Formula & Space group & System & Method & Remark & Result \\
\hline
TiN(111) with a full monolayer of O at the next-layer N lattice sites and 1/3 ML H bonded to O & - & tetrakis(dimethylamido)molybdenum adsorbed, A = 0.93 nm², P = 10 Pa & transition-state theory on optB88-vdW//r²SCAN+rVV10 & not checked against measurements; a lower, reacted state exists & log10 of the equilibrium fractional coverage by the intact molecule at 250 °C, ignoring reactions -2.0 \\
Pd ad-cluster of 4 atoms on Cu(111) & - & lowest-energy geometry found, no chemical reaction with the support & RPBE & the same calculation in r2SCAN+rVV10 missed its lab check; a larger cell may hold a lower, longer shape; this method wrongly makes the bulk metal magnetic & E/atom above the bulk metal 0.31 eV \\
α-Ga$_2$O$_3$ & - & $\mathrm{Au_{Ga}}$, Δμ$_i$ = 0 for all elements, relative to the elemental phases & HSE06 & not checked against measurements & ΔE$_f$(q = -2) with the Fermi energy at the VBM 13.98 eV \\
W (110), bare & - & MoCl5 adsorbed on a full inhibitor layer of acetic acid (bound by AcOH → C2H3O2* + ½ H2; 7.4 per nm²), less one molecule per cell,, A = 1.48 nm², P = 10 Pa & transition-state theory on optB88-vdW//r²SCAN+rVV10 & not checked against measurements; each molecule is taken to wait as the bound ion; the adsorbed precursor is ionized, so this holds only at about one per cell; with estimated vibrations & log10 of the equilibrium fractional coverage by the intact molecule at 400 °C, ignoring reactions -0.2 \\
Ge_Nb in NbSi$_2$(10-12) (Si-terminated, site depth 3.3 Å) & - & - & rev-vdW-DF2 & metastable, as a structure with a displaced host atom lies lower & vertical position of Ge above the clean surface's outermost atoms -3.17 angstrom; displacement Δr of Ge from its nominal lattice site 0.66 angstrom; nearest Ge–Si separation 2.50 angstrom; nearest Ge–Nb separation 2.83 angstrom; Bader effective charge of Ge -0.22 e; maximal displacement magnitude among host atoms 0.34 angstrom \\
rock salt AlN with Lu on 16.7% of the cation sites & - & stress-free, one quasi-random Al40Lu8N48 cell & r²SCAN+rVV10 & this method missed its lab check & ΔE vs. wurtzite (B4) 314.3 meV per formula unit \\
amorphous phase of In-Ga-Zn-O with 1:1:2 cation stoichiometry & - & 9 O atoms (those within 4 Å of the defect) at interstitial H (charge -1; as H on metal; nearest metals Zn at 1.7 Å, In at 2.0 Å, Zn at 2.5 Å, Ga at 3.1 Å and Zn at 3.1 Å) & r²SCAN & not checked against measurements; a learned potential made the glass; usually not the lowest form at this charge; without the cell's charged background, about 0.2 eV higher per unit of positive charge & site-averaged initial-state O 1s CLBE shift relative to the same sites without the defect -0.17 eV \\
gas-phase reaction [In(NMe2)]2 → 2 In(NMe2) & - & - & a collision-limit estimate on ωB97M-V//PBE0-D3(BJ) & not checked against measurements & log10 of the upper-bound first-order rate constant (s⁻¹) in the high-pressure limit at 200 °C 5.6; log10 of the upper-bound first-order rate constant (s⁻¹) in the high-pressure limit at 300 °C 7.9; log10 of the upper-bound first-order rate constant (s⁻¹) in the high-pressure limit at 400 °C 9.4 \\
Ti on Hf's site in a stack of orthorhombic Hf0.5Zr0.5O2 between TiN(111) electrodes with 5.6 more O per nm² & - & 3.0 Å from the electrode's outer plane at interface 1, in the orthorhombic Hf0.5Zr0.5O2, at a site bonded to 7 O, 6.3×10¹³ per cm² & PBEsol & one site in one model; not checked against measurements & formation energy at the electrode's Fermi level (against hcp Ti and hcp Hf) 0.50 eV \\
NiAl & Pm-3m & free-standing 0.56 nm diameter [100] nanowire, 6 atoms per repeat, as Al3Ni3 & RPBE on rescaled r²SCAN geometries & functionals differ widely on its moments; its moments gain little, and may vanish with more k-points & largest local magnetic moment on any atom 0.00 Bohr magnetons \\
*CH$_3$CHO + *O → *CH$_3$CO + *OH on Mo(110) & - & - & rev-vdW-DF2 & a lower path, on which other bonds change too, may exist & C–H distance in the transition state, breaking bond 1.54 angstrom; H-O bond length in the transition state (forming bond) 1.22 angstrom; TS imaginary mode frequency with a frozen slab (absolute value) 1389 cm⁻¹; net atomic Bader charges summed over the adsorbate in the transition state -1.85 e; ΔE$_{ZPE}$‡ for the forward reaction -0.11 eV \\
gaseous GeHMe2Cl & - & name: chlorodimethylgermane & ωB97M-V without VV10//ωB97X-D3(BJ) & not checked against measurements & mean static electronic polarisability 10.6 Å^3 \\
a-SiO$_2$ with a surface OH coverage of 4.1 per nm² & - & reaction ethanedithiol → C2H5S2* + H* (by S-H scission, opening one of the surface's Si-O bonds; ethanedithiol = 1,2-ethanedithiol), 1.45 nm² supercell & HSE06-D3(BJ)//r²SCAN+rVV10 & r2SCAN+rVV10 missed its lab check on barriers; one patch of a glass that a learned potential made; the slab has a lower form & energy barrier with respect to the adsorbed state 1.47 eV; transition-state level, with the zero of energy at the separated reactants 0.45 eV \\
cubic diamond (C) & - & $\mathrm{Ga_{C}}$, lowest-energy configuration for each charge state & r²SCAN & - & (0/-) defect level above the top of the valence band 0.65 eV; linear pressure coefficient of ε(0/-1) − E$_{VBM}$ 1 meV/GPa; pressure coefficient of the (0/-1) transition level relative to the conduction band, as depth below the CBM 5 meV/GPa \\
Al$_2$O$_3$/As-terminated In$_{0.5}$Ga$_{0.5}$As(001) & - & As atom (bonded to 2 Ga at 2.40 to 2.50 Å and 2 In at 2.64 to 2.72 Å; 3.2 Å from the defect's centre; 4.0 Å into the In0.5Ga0.5As from the interface) at O on As's site with added H (charge +2; 3.0 Å into the In0.5Ga0.5As from the interface) in a stack & PBEsol ΔSCF on HSE06 geometries & atoms' shifts narrowly missed their lab check; one small model of the interface; the alloy is an ordered stand-in & As 3d core-level shift (CLS) referenced to the same atom in the defect-free cell 0.44 eV; contribution of initial-state effects to the arsenic 3d XPS shift compared with the same atom without the defect 0.48 eV; final-state (screening) contribution to the As 3d binding energy shift relative to the same atom in the defect-free structure -0.04 eV \\
isolated slab with 8 metal-atom layers built from bulk P21/c ZrO$_2$ in the (-101) orientation & - & 35 Å² surface cell, 1 HCl added to each of the top and bottom faces & one-shot HSE06 on r²SCAN+rVV10 orbitals and geometries & this method missed its lab check; sensitive to the arrangement of H; the k-mesh can miss a band edge & ionisation energy from the bulk band edge (mean of both faces) 8.88 eV \\
wurtzite GaN & - & $\mathrm{Ga_{N}}$, charge +2, spin 1, about C3v symmetry, nucleus: Ga with 4 N at 1.92 to 1.95 Å, 5.01 Å from the atom with the most spin, mean of 6 alike & PBEsol on HSE06 geometries & - & nuclear quadrupole coupling constant (NQCC) of gallium-69 -9.08 MHz; N↑ − N↓ in the atom's Voronoi cell 0.009 electrons \\
F-decorated O vacancy near the interface of amorphous SiO$_2$ on amorphous InGaZnO$_4$ (interface model 2) & - & 2.1 Å from interface 2 on the amorphous InGaZnO$_4$ side & HISS & one site in one model; shallow levels aren't counted & stable charge q between the valence and conduction band edges of a-InGaZnO$_4$ 1 e \\
single interstitial W atom in a-Ti$_{38}$B$_{25}$N$_{37}$ & - & seeded in the largest open-volume sites and relaxed, site-averaged & RPBE on r²SCAN geometries & the same calculation in r2SCAN missed its lab check; a learned potential made the glass; the glass settled further at some sites; single hops understate the barrier to diffusion & E$_m$ of the easiest single hop 2.33 eV; insertion energy at the transition state of the easiest hop, with respect to bulk W 3.27 eV \\
bare (111)-oriented iridium surface & - & N atom (in C6H18N3Si; bonded to 2 C and Si, and to Ir of the surface; one of 2 alike) of reacted SiH(NMe2)3 (split into C6H18N3Si (on Ir) and H (on Ir)), surface concentration Γ = 0.98 nm⁻² & r²SCAN+rVV10 & other products may be lower & d_N-C 1.48 angstrom; d_N-Si 1.84 angstrom; interatomic distance of the N-Ir bond (adsorbate to substrate) 2.19 angstrom; Δz above the uppermost heavy atom of the adsorbate-free surface 2.3 angstrom \\
interstitial H in amorphous In-Ga oxide (In:Ga = 1:5) & - & 180-atom sample no. 1 & r²SCAN & a learned potential made the glass; not checked against measurements; the RPA puts such levels lower in energy & (+1/-1) transition level below the conduction band minimum (most stable site for each charge state, hydride only for charge -1) -0.68 eV; E$_{CBM}$ − ε(+1/-1), each charge state in its own ground-state site -0.68 eV \\
Si-Si bond scission by OH⁻(aq) at the SiH$_2$-SiH$_2$ unit of cyclo-SiH$_2$(SiH$_2$)$_5$ (a molecular model of a-Si) & - & extra explicit waters: 3, etchant: 1 M, mechanism: associative & ωB97M-V/C-PCM//B3LYP-D4 & this method missed its lab check & Gibbs free energy change from the separated reactants to the product complex at 25 °C -57.3 kJ mol⁻¹ \\
an isolated pair of neutral Cl and Ni atoms & - & lowest electronic state found, relative to the separate atoms & scalar-relativistic LDA & not checked against measurements & energy relative to the separated atoms at R = 1.1 Å 32.39 eV; energy relative to the separated atoms at R = 1.2 Å 18.51 eV; energy relative to the separated atoms at R = 1.3 Å 9.461 eV; energy relative to the separated atoms at R = 1.4 Å 3.593 eV; energy relative to the separated atoms at R = 1.5 Å -0.131 eV; energy relative to the separated atoms at R = 1.6 Å -2.413 eV \\
a-InGaZnO$_4$ (low density, 5.24 g/cc) & - & O atom (bonded to 2 Ga and 1 Zn; 3.26 Å from the defect) at interstitial H (charge +1; as a hydroxyl; nearest metals Zn at 2.4 Å, Zn at 2.5 Å, In at 2.7 Å, Ga at 3.5 Å and In at 3.6 Å) & HSE06 on r²SCAN geometries & such values missed their lab check; a learned potential made the glass & oxygen-17 quadrupolar coupling C_Q 4.00 MHz \\
monoclinic HfO$_2$ & - & ($\mathrm{F_{O}}$–$\mathrm{F_{i}}$) defect complex, charge 0, on the O site with 3 Hf at 2.04 to 2.14 Å, atom: Hf with 6 O at 2.04 to 2.29 Å and 2 F at 2.27 to 2.47 Å, 2.3 Å from the defect & r²SCAN & - & ground-state Bader charge of Hf 2.68 e; Hf Bader charge variation ΔQ with respect to the perfect lattice 0.03 e \\
single adsorbed Ru atom on Ru(0001) surface-alloyed with Cr to 25% of the top layer & - & - & PBEsol & functionals disagree on its spin; the added element's arrangement is assumed & shortest distance to an Ru atom at the transition state of the lowest-barrier hop 2.30 angstrom; saddle-point height over the outermost atom of the clean surface, lowest-energy hopping path 1.74 angstrom; Bader charge at the transition state for the most favourable hop -0.17 e; magnitude of the Hirshfeld atomic spin population N↑ − N↓ of the adatom at the easiest hop's saddle point 0.10 Bohr magnetons \\
amorphous gallium-zinc oxide (5:1 Ga:Zn) & - & Ga atom (with a share of the trapped electrons; neighbours O at 1.89, 1.91 and 1.95 Å; nearest metal Ga at 2.48 Å; 3.94 Å from the defect) at interstitial H (charge -1; as a hydroxyl; nearest metals Ga at 2.3 Å, Zn at 2.4 Å, Ga at 2.5 Å, Ga at 2.6 Å and Ga at 2.7 Å) & LAK on r²SCAN geometries & such values missed their lab check; a learned potential made the glass; metals trap two of the electrons, and in HSE06 such forms are almost never as stable as charge +1; includes a lasting rearrangement of the glass & nuclear quadrupole coupling constant C_Q of ⁷¹Ga -25.9 MHz; asymmetry parameter of the nuclear quadrupole interaction 0.38 \\
gaseous GaC6H16NO in the saturated vapor over solid Ga2(dmae)2(Me)4 & - & molecular crystal, space group Pna21, hypothetical packing copied from the In analogue & rev-vdW-DF2 & this method missed its lab check on differences between like compounds; melting and decomposition are ignored; this method overstates metal-organics' vapor pressures, on average over tenfold; this functional's sublimation energies depend on the pseudopotentials & mole fraction in the saturated vapor at a total pressure of 1 Torr 0.41 \\
amorphous In-Ga oxide (In:Ga = 2:1) & - & O atom (bonded to 4 In; 3.64 Å from the defect) at an O vacancy (charge +2; the missing O was bonded to 3 In and 1 Ga; nearest metals In at 2.1 Å, Ga at 2.1 Å, In at 2.4 Å, In at 2.7 Å and Ga at 3.1 Å) & r²SCAN & not checked against measurements; a learned potential made the glass; without the cell's charged background, about 0.2 eV higher per unit of positive charge; with the core hole its sign may differ & O 1s binding energy shift without final-state effects, relative to the O average in the defect-free film 0.43 eV; initial-state contribution to the O 1s binding energy shift, referenced to the same atom with no defect present 0.39 eV \\
the gas-phase dissociative ionization e⁻ + TiCp(OH)2 → TiCp(OH) + OH⁺ + 2 e⁻ & - & - & B2GP-PLYP-D3(BJ)//ωB97X-D3(BJ) & not checked against measurements & 0 K thermochemical threshold energy 17.79 eV \\
gaseous TiCp(OMe) & - & name: (cyclopentadienyl)(methoxo)titanium & binary-encounter-Bethe (BEB) theory on Hartree-Fock orbitals with an ωB97M-V threshold & not checked against measurements; Hartree-Fock's electronic state may differ from DFT's & total electron impact ionisation cross-section at 50 eV 17.8 Å²; total electron impact ionisation cross-section at 70 eV 18.9 Å²; total electron impact ionisation cross-section at 100 eV 18.6 Å²; total electron impact ionisation cross-section at 200 eV 15.0 Å²; total electron impact ionisation cross-section at 500 eV 8.92 Å²; total electron impact ionisation cross-section at 1000 eV 5.44 Å² \\
wurtzite OZn & P6$_3$mc & $\mathrm{Pt_{i}}$ & r²SCAN with HSE06 band edges & a lower state may be missing; spin-orbit coupling matters here, and is left out; less sure for a partly filled d or f shell; an unsure finite-size correction; the host's gap may be too narrow & (4+/2+) defect level above the top of the valence band 0.53 eV; (4+/2+) defect level below the bottom of the conduction band 2.01 eV \\